crystal & space group & theory & result \\
\hline
MnRhPuO6 & C2/c & r²SCAN+U & saturation magnetization 0.68 T \\
NASICON-type MnTi$_{4}$(PO$_{4}$)$_{6}$ & - & r²SCAN+U & saturation magnetization 0.13 T \\
Fe2 Hf3 In3 & P$\bar{6}$2m, hexagonal & r2SCAN & saturation magnetization 0.19 T; spin polarization at the Fermi level 1 % \\
Au1 Ni2 Zn1 & P4/mmm, tetragonal & r2SCAN & saturation magnetization 0.16 T; spin polarization at the Fermi level -75 % \\